Simulation summary

When Na<sub>5</sub>Np<sub>3</sub>O<sub>12</sub> [P-62m] is calculated with r2SCAN+U, the avg. Bader charge (Na) is 0.89 e, the avg. Bader charge (Np) is 2.83 e and the avg. Bader charge (O) is -1.08 e.

We ran r²SCAN on CaAg2Ga5 [Immm] and found that its free-carrier plasma energy without interband screening is 5.21 eV, its minimum unscreened plasma energy over polarizations is 4.79 eV, its energy of the lowest plasmon mode is 12.30 eV, its −ε<sub>1</sub>/ε<sub>2</sub> at 633 nm is 0.51, its total solar absorptance of an opaque surface is 30 % and its luminous transmittance of a 10 nm thick film is 14 %.

We ran r2SCAN+rVV10 on Rb<sub>2</sub>Cu<sub>2</sub>NpTe<sub>4</sub> [C2/m] and found that its EFG V<sub>zz</sub> (Rb) is -2.26 ×10²¹ V/m², its Rb-site field-gradient asymmetry parameter is 0.04, its unsigned quadrupole coupling constant (QCC) of Rb is 7.29 MHz, its highest nuclear quadrupole resonance frequency of rubidium is 3.65 MHz, its EFG V<sub>zz</sub> (Cu) is -1.21 ×10²¹ V/m² and its Cu-site field-gradient asymmetry parameter is 0.69.

When Ca<sub>2</sub>MgPd<sub>3</sub> [R-3m] is calculated with r²SCAN, the elastic shear modulus is 30.4 GPa, the E-modulus is 80.7 GPa, the Poisson's ratio is 0.33, the theoretical density is 5.96 g/cm^3, the bulk modulus under hydrostatic loading is 77.8 GPa and the universal elastic anisotropy index is 0.88.

We ran r²SCAN on Sr4LaMg5 [P4/mmm] and found that its La local moment is 0.15 μ_B.

When Ti<sub>6</sub>AlAs<sub>2</sub> [P-62m] is calculated with r²SCAN, the V/N is 16.3 A^3/atom.

When V2Ni5Pt5 [C2/m] is calculated with r²SCAN, the number of 3d electrons per vanadium atom in filled states is 3.8, the centre of gravity of the occupied V 3d states with respect to the Fermi energy is -2.69 eV, the number of 3d electrons per nickel atom in filled states is 8.8, the centre of gravity of the occupied Ni 3d states with respect to the Fermi energy is -1.95 eV, the number of 5d electrons per platinum atom in filled states is 8.9 and the centre of gravity of the occupied Pt 5d states with respect to the Fermi energy is -4.23 eV.

When Zr<sub>6</sub>RhSe<sub>2</sub> [P-62m] is calculated with r²SCAN, the L* is 81, the CIE a* is 1, the CIELAB b* is 3 and the C*<sub>ab</sub> is 3.

When CaSn2 [Cmmm] is calculated with r²SCAN, the enthalpy of formation is -0.45 eV/atom.

When BaAl2P2 [P21/m] is calculated with r²SCAN, the enthalpy of formation is -0.87 eV/atom.

When Ba<sub>2</sub>NiPdZn<sub>6</sub> [Fm-3m] is calculated with r²SCAN, the V/N is 22.2 A^3/atom.

We ran r²SCAN on AgCrSnSe<sub>4</sub> [Imma] and found that its net magnetic moment μ is 0.00 μB/atom.

When SrCaMgBr6 [P-31c] is calculated with r2SCAN+rVV10, the energy above the ground-state hull is 31 meV atom⁻¹, the cohesive energy per atom is 3.76 eV/atom and the theoretical density is 3.68 g/cm^3.

We ran r2SCAN + SOC on HfSeS [C2/m] and found that its band gap E<sub>g</sub> including spin-orbit coupling (r2SCAN) is 0.75 eV.

When ordered RhGa<sub>0.5</sub>Al<sub>0.5</sub> [P4/mmm] is calculated with r²SCAN, the abs. cross section per particle volume (small sphere in water, 400–700 nm) is 16 μm²/μm³ and the abs. cross section per particle volume (small sphere in water, 700–1350 nm) is 7.6 μm²/μm³.

We ran r2SCAN+rVV10 on NbTe₄W [Cm] and found that its elastic tensor component C<sub>44</sub> is 39.6 GPa, its elastic tensor component C<sub>55</sub> is 20.2 GPa, its elastic tensor component C<sub>66</sub> is 33.0 GPa, its elastic tensor component C<sub>15</sub> is -1.4 GPa, its elastic tensor component C<sub>25</sub> is -3.8 GPa and its elastic tensor component C<sub>35</sub> is -36.6 GPa.